DFT results

| formula | space group | system | functional | remark | result |
|---|---|---|---|---|---|
| Ti3O | P312 | (11-26) surface | r2SCAN | - | surface energy 2.20 J/m^2 |
| Ti4NiCd2 | I4/mmm, no. 139 | - | r2SCAN | - | formation energy per atom -0.16 eV/atom |
| Na16Hg3Te8 | R-3m, no. 166 | - | r²SCAN+rVV10 | - | atomic volume 31.1 Å3/atom |
| Ag2BeSiSe4 | I-4, no. 82 | - | r²SCAN+rVV10 | - | bulk modulus 64 GPa |
| (0001) Zr3CS4 surface | R-3m, no. 166 | - | r2SCAN | - | surface energy 0.04 J/m^2 |
| KCa6O6(O2) | P21/m, no. 11 | - | r2SCAN | the magnetic order is undecided | highest magnetic moment on any atom 0.34 μ_B; magnetisation μ0M 0.05 T; energy by which FM order is favored over the best competing order -1 meV per magnetic atom |
| AlZr3Ge2Se3 | Pmmn, no. 59 | - | r2SCAN | - | rigidity modulus 76 GPa; Young's modulus 186 GPa |
| La2AlRuO6 | P21/c, no. 14 | - | r2SCAN | - | theoretical density 7.11 g/cm3; energy relative to competing phases 44 meV atom⁻¹; cohesive energy (E_coh) 6.46 eV/atom; density of states at the Fermi level 0.04 per eV per atom |